Calculated properties

| Compound | Space group | Theory | Result |
|---|---|---|---|
| Cd3Cu | Pmm2 | SOGGA | DOS near EF (about ±0.2 eV) 0.237 states/eV per atom; ⟨vF⟩ 12.87 10⁵ m/s |
| LaYMo2B2N2 | P4mm | HSE12s | DOS near EF (about ±0.2 eV) 0.170 states/eV per atom |
| Mo4Si3Ge | C2/m | HSE06 | DOS near EF (about ±0.2 eV) 0.501 states/eV per atom |
| YNi4Cu | F-43m | PBEsol | DOS near EF (about ±0.2 eV) 1.072 states/eV per atom; Voigt–Reuss–Hill shear modulus 67.14 GPa; E_VRH 176.9 GPa; stiffness matrix element C11 240.9 GPa; stiffness matrix element C12 121.2 GPa; stiffness matrix element C44 72.51 GPa |